Calculated properties

SiHCl3* dissociation to SiHCl2* and Cl* on the Co/Si-terminated CoSi(100) surface at a preadsorbed Co coverage of 20.5 nm⁻², surface cell area 1.17 nm² by optB88-vdW//rev-vdW-DF2 (remark: not checked against measurements; it may split as it lands; an adsorbed state may be short-lived) => reaction energy at infinite separation of the adsorbed species -2.24 eV
HfZrO4 in Pc, Si on Hf's site next to a vacancy of O, polar orthorhombic phase, Hf and Zr in alternate (001) planes, charge +1, spin 1/2, on the O site with 2 Hf and 2 Zr at a mean 2.19 Å, about C1 symmetry, nucleus: Zr with 6 O at 2.04 to 2.26 Å, 3.49 Å from the atom with the most spin by r2SCAN on HSE06 geometries (remark: hardly checked against measurements for such a metal; this charge is never the stable one; much of the isotropic part may be the PAW potential's error; the isotropic part is numerically unsure by about 3 MHz; the orbital term is left out, and may be large; the isotropic part lacks core polarization; in a test radical the isotropic part was over 25% off the all-electron value) => isotropic component of the ⁹¹Zr hyperfine tensor -50.0 MHz
monolayer MoSe2 with an adsorbed Al_4 cluster, most stable of the structures adsorbed flat by r2SCAN+rVV10 => min. d(Al–Al), intracluster 2.61 angstrom, shortest interatomic distance to Se in the surface 2.59 angstrom, total Bader charge of the cluster 1.15 e, Σm_Hirshfeld over the cluster atoms (spin only) 0.0 Bohr magnetons, cluster–support adhesion energy, E_adh (gas-phase cluster fixed in the adsorbed geometry as reference, positive for binding) 2.12 eV
a-In–Ga–Zn–O with cation ratio In:Ga:Zn = 1:4:1, O atom (bonded to 2 Ga and 1 Zn at 1.83 to 1.97 Å), quenched sample no. 5, free of defects by HSE06 on r2SCAN geometries (remark: such values missed their lab check; a learned potential made the glass) => C_Q (e²qQ/h) of ¹⁷O 4.94 MHz
Se vacancy with added F near the interface of h-BN on monolayer WSe2, d = 1.6 Å from interface 1 into ML WSe2 by TASK (remark: one site in one model; includes a wider rearrangement of the stack; the same calculation in HSE06 missed its lab check) => (+1/0) charge transition level above the VBM of monolayer WSe2 0.68 eV
bare anatase TiO2(101), ordered monolayer of the sulfonic acid C10H5F17O3S (R-SO3H → RSO3* + H*, R = 1H,1H,2H,2H-perfluorodecyl, H* on a surface anion), 3.45 molecules per nm², 2 per cell by rev-vdW-DF2 (remark: not checked against measurements) => reaction energy per molecule relative to the uncoated surface and gas-phase molecules (negative = favorable) -2.40 eV, grafting energy per unit area from the vapour onto the ungrafted surface (negative = favourable) -8.3 eV/nm²
an O vacancy near the interface of amorphous La2O3 on amorphous SiO2, 0.1 Å into the amorphous SiO2 from interface 2, at a site bonded to 2 La + 1 Si by TASK (remark: one site in one model; shallow levels aren't counted; a nearby site is lower; a lower state of another sort isn't counted; includes a wider rearrangement of the stack) => preferred charge state for a Fermi level at the valence band top of amorphous La2O3 2 e, stable charge state with the Fermi level at the conduction band minimum of a-La2O3 0.00 e
vanadium(III) nitride in P-6m2, vacancy-mediated migration of Au, substitutional on the N site, paired with V_N by RPBE on r2SCAN geometries (remark: not checked against measurements) => solute–vacancy binding enthalpy at 0 K (positive when the pair is bound) 1.16 eV
α-aluminum(III) oxide, Hf_Al–O_i center, charge -1, atom: O with 3 Al at 1.87 to 2.01 Å, 1 Hf at 1.98 Å and 4 O at 2.14 to 2.42 Å, part of the defect by HSE06 ΔSCF on r2SCAN geometries (remark: such values missed their lab check) => O 1s core-level shift relative to the perfect crystal -1.82 eV
Ru(10-10) with 1.1 F per nm² on its terrace, etch step *Ru + *F → RuF(g) (the Ru is an adatom, and takes F from the terrace), 0.92 nm² cell by r2SCAN+rVV10 (remark: not checked against measurements; r2SCAN+rVV10's magnetism here may be an artefact; the open-shell product is less sure; the saddle may be that of another motion) => overall barrier including desorption (largest rise from any state to a later one) 5.94 eV
zircon (ZrSiO4), point defect N_O, charge +3, spin 1, about C1 symmetry, nucleus: Si with 4 O at 1.58 to 1.77 Å, 2.41 Å from the atom with the most spin by r2SCAN on HSE06 geometries (remark: this charge is never the stable one; a lower, rearranged state exists; the isotropic part lacks core polarization) => ²⁹Si isotropic hyperfine coupling constant -23.1 MHz, silicon-29 dipolar hyperfine coupling constant (A∥ − A_iso)/2 -2.37 MHz
reaction Ir(MeCp)(cod)* → Ir(cyclo[C(CH2)CHCHCHCH])(cod)* + H* on Ir(111), cod: 1,5-cyclooctadiene by harmonic transition-state theory on optB88-vdW//rev-vdW-DF2 (remark: the same calculation in rev-vdW-DF2 missed its lab check on barriers; an adsorbate's ring lies on the surface, and has nearly left its metal) => log10 of the reverse rate constant in s⁻¹ at 300 °C, per site at unit coverages -15.1